Simulation summary

formula, symmetry, theory, remark, result
TiNiH3, Cmcm, r2SCAN meta-GGA, -, energy required to liberate one H2 molecule 0.06 eV per molecule; mass loss as H2 in the first decomposition step 1.53 %
Sr5CaRu3H18, P3m1, r2SCAN meta-GGA, -, energy required to liberate one H2 molecule 2.08 eV per molecule; mass loss as H2 in the first decomposition step 1.89 %
NdSc(BH4)6, Fm-3, r2SCANh, -, energy required to liberate one H2 molecule 0.23 eV per molecule; mass loss as H2 in the first decomposition step 2.45 %
Ca2RuH6, Fm-3m, r2SCANh, -, energy required to liberate one H2 molecule 2.27 eV per molecule; mass loss as H2 in the first decomposition step 3.23 %
LiAlH4, P21/c, r2SCANh, -, energy required to liberate one H2 molecule 0.25 eV per molecule; mass loss as H2 in the first decomposition step 5.31 %
Mg3Be7H20, P21, r2SCANh, the crystal is unstable, energy required to liberate one H2 molecule 0.26 eV per molecule
RbK3Na2Al2H12, P-4m2, r2SCAN meta-GGA, -, energy required to liberate one H2 molecule 1.11 eV per molecule; mass loss as H2 in the first decomposition step 3.20 %
Li10Rh2H7, P-3m1, r2SCAN meta-GGA, the crystal is unstable, energy required to liberate one H2 molecule 1.74 eV per molecule
Sc7Pd3H8, P4/mmm, r2SCAN meta-GGA, -, energy required to liberate one H2 molecule 2.06 eV per molecule; mass loss as H2 in the first decomposition step 0.94 %
δ-YH2, Fm-3m, r2SCAN meta-GGA, -, energy required to liberate one H2 molecule 2.40 eV per molecule; mass loss as H2 in the first decomposition step 2.22 %
K2LiCrH6, P-3m1, r2SCAN meta-GGA, -, energy required to liberate one H2 molecule 0.83 eV per molecule; mass loss as H2 in the first decomposition step 2.11 %
tetragonal MgH2, -, r2SCANh, -, energy required to liberate one H2 molecule 0.82 eV per molecule; mass loss as H2 in the first decomposition step 7.66 %